{"compound": "CH3OH adsorbed on θ-CuAl2(101) (Al/Cu-terminated)", "method": "rev-vdW-DF2", "zero-point energy change on adsorption [eV]": 0.03, "net Bader charge on the adsorbate [e]": -0.17, "work function change on adsorption (one adsorbate per 1.41 nm²) [eV]": -0.52, "highest harmonic wavenumber of the adsorbate [cm-1]": 3114}
{"compound": "isolated Sn adatom on a 1T-PtSe2 monolayer", "system": "unreacted with the surface", "method": "rev-vdW-DF2", "remark": "the same calculation in r2SCAN+rVV10 missed its lab check; the program warned about an electronic state", "binding energy against the free atom (positive if bound) [eV]": 1.84}
{"compound": "Si(100)-(2×1), with one Br on each dimer atom", "system": "one impact of a neutral 5 eV Cl atom, incident along the normal, aimed at a point 0.1 Å from the highest Si atom, on a line that passes 0.77 Å from Br 2.1 Å above the top and 0.10 Å from Si at the top, slab at 0 K, at the moment of the greatest force on the projectile", "method": "r2SCAN molecular dynamics", "remark": "one trajectory, not a mean", "force on the projectile [eV/Å]": 12.9, "distance from the projectile to the nearest Br atom [Å]": 1.85, "depth of the projectile (below the host's highest atom, negative above it) [Å]": -3.66, "kinetic energy of the projectile [eV]": 1.42}
{"compound": "monoclinic HfO2", "space_group": "P21/c, No. 14", "system": "O-site N adjacent to O-site S (NO–SO), in its lowest form at each charge", "method": "HSE06", "remark": "not checked against measurements", "relaxation volume (charge +1, Fermi level at the valence band top) [Å³]": 6.9, "relaxation volume (charge +1, Fermi level at the conduction band bottom) [Å³]": 7.0, "slope of the formation energy with tensile biaxial strain in the (001) plane (charge +1, Fermi level at the valence band top) [meV/%]": -240, "slope of the formation energy with tensile strain under uniaxial stress along [100] (charge +1, Fermi level at the valence band top) [meV/%]": -32}
{"compound": "HfZrO4", "space_group": "Pc, No. 7", "system": "Hf-site Ta adjacent to the O vacancy (TaHf–VO), polar orthorhombic phase, Hf and Zr in alternate (001) planes, charge -2, spin 1/2, on the O site with 1 Hf and 2 Zr at a mean 2.11 Å, about C1 symmetry, nucleus: Zr with 6 O at 2.03 to 2.31 Å, 3.06 Å from the atom with the most spin", "method": "r2SCAN on HSE06 geometries", "remark": "hardly checked against measurements for such a metal; the isotropic part is numerically unsure by about 3 MHz; the isotropic part lacks core polarization; in a test radical the isotropic part was over 25% off the all-electron value", "isotropic ⁹¹Zr hyperfine coupling a [MHz]": -25.3}
{"compound": "β-Si3N4", "space_group": "P63/m, No. 176", "system": "Si-site B adjacent to Si-site Ti (BSi–TiSi), charge 0, spin 1/2, about Cs symmetry, nucleus: Si with 4 N at 1.70 to 1.78 Å, 1.78 Å from the atom with the most spin", "method": "HSE06", "remark": "the isotropic part lacks core polarization", "isotropic ²⁹Si hyperfine coupling a [MHz]": 25.0, "axial ²⁹Si hyperfine coupling b (A∥ = a + 2b) [MHz]": 0.35}
{"compound": "product complex of the gas-phase protolysis NiCp2 + PH3 → Ni(PH2)Cp + CpH", "system": "triplet", "method": "r2SCAN-D4//ωB97X-D3(BJ)", "remark": "not checked against measurements", "enthalpy at 298 K relative to the separated reactants [kJ/mol]": 73.3}
{"compound": "reaction Ru(PhEt)(chd)* → Ru(PhEt)* + chd* on Ru(10-15) precovered with 5.9 NH per nm²", "system": "1.69 nm² cell, PhEt: ethylbenzene, chd: 1,3-cyclohexadiene", "method": "optB88-vdW//rev-vdW-DF2", "remark": "the same calculation in rev-vdW-DF2 missed its lab check on clean surfaces' barriers; the layer rearranges into a higher form than its reference, and a lower one may exist; the search may have missed a lower arrangement of the layer; no saddle, as the path falls straight to the products; the top lies below the separated reactants or products", "energy of the proposed path's top relative to the gas-phase reactant [eV]": -2.93}
{"compound": "a-In–Ga–Zn–O with cation ratio In:Ga:Zn = 3:2:1", "system": "In atom (bonded to 6 O at 2.07 to 2.26 Å), defect-free, quenched sample 8", "method": "r2SCAN", "remark": "such values missed their lab check, which had only other elements; a learned potential made the glass", "quadrupole coupling C_Q of ¹¹⁵In [MHz]": 147, "field-gradient asymmetry η": 0.71}
{"compound": "InGaZnO4 quenched into the amorphous state at 270 K ps⁻¹", "system": "In atom (bonded to 5 O; 3.80 Å from the defect) at an O vacancy with one H 2.3 Å away (charge -1; as H on metal; the missing O was bonded to 2 In and 2 Zn; the metals nearest to the vacant site are Zn at 1.6 Å, In at 1.8 Å, Zn at 1.9 Å, In at 2.3 Å and Ga at 3.4 Å)", "method": "r2SCAN", "remark": "such values missed their lab check, which had only other elements; a learned potential made the glass; it may ionize in a larger cell; metals trap two of the electrons, and in HSE06 such forms are almost never as stable as charge +1", "quadrupole coupling C_Q of ¹¹⁵In [MHz]": 315, "field-gradient asymmetry η": 0.41}
{"compound": "bare Ni(111)", "system": "ordered monolayer of the amine C4H11N (R-NH2 → RNH2*, R = butyl), 3.85 molecules per nm², 1 per cell", "method": "rev-vdW-DF2", "remark": "not checked against measurements", "reaction energy per molecule (from the uncoated surface and the gas, negative if favourable) [eV]": -1.12, "reaction energy per area (from the uncoated surface and the gas, negative if favourable) [eV/nm²]": -4.3, "work function of the uncoated surface [eV]": 5.37}
{"compound": "Ruddlesden-Popper-type Sr4Zr3O10", "system": "(001) film at 0% biaxial strain, space group P21/c", "method": "PBEsol", "remark": "not checked against measurements; the Ruddlesden-Popper cell can't hold tilts that may lower it", "lowest zone-center optical phonon (34-atom cell, no LO-TO splitting) [cm-1]": 67, "highest zone-center optical phonon (34-atom cell, no LO-TO splitting) [cm-1]": 771}